Computed values

When ZrTiB4 (P6/mmm) is calculated with r2SCAN, at 300 K with vibrations, the equilibrium volume at 300 K (r2SCAN + phonons) is 9.49 A^3/atom.

We ran DFT (PBE) on ZIS (ZnIn2S4) (Cmc21) and found that its formation enthalpy is -0.51 eV/atom.

We ran r2SCAN+U on NaCo2F6 (P1) and found that its net spin moment is 0.11 μB/atom.

When Ti6OsAs (Pm-3) is calculated with DFT (PBE), the net spin moment is 0.00 μB/atom.

When BeIn2S4 (Fd-3m) is calculated with r2SCAN meta-GGA, the net spin moment is 0.00 μB/atom.

We ran r2SCAN+rVV10 on LaNi4Ga (Cmmm) and found that its average volume per atom is 14.4 A^3/atom.

When Ti3Fe9Si4 (P4/mmm) is calculated with r2SCAN meta-GGA, the ρ is 7.10 g/cm³, the formation energy ΔE_cp relative to the most competing phases is 36 meV per atom, the crystal binding energy relative to isolated atoms is 5.08 eV/atom and the density of states at the Fermi level is 0.33 per eV per atom.

We ran HSE06 hybrid DFT on Zn2Ru5Se10S2 (Pca21) and found that its theoretical band-gap energy is 1.27 eV.